DFT results

CaIr2P2 (P3221) (temperature: 300) was studied in Boltzmann equation in PET-OMAD, on a structure that the potential relaxed and DFT didn't, where its off-diagonal share of the lattice thermal conductivity at 300 K in an MLIP-based BTE calculation equals 10.33 %, its MLIP-BTE ratio of four-phonon to total scattering for heat-conducting modes at T = 300 K equals 3.6 %, its mean free path above which phonons carry half of the heat at 300 K (Boltzmann transport, machine-learned potential) equals 14.4 nm, its lattice contribution to the a-axis thermal conductivity at 300 K (MLFF + BTE) equals 1.09 W/(m K), its MLIP-based phonon thermal conductivity in the b direction at 300 K from Boltzmann transport theory equals 1.09 W/(m K) and its κL,c(300 K) from MLIP + phonon BTE equals 2.57 W/(m K).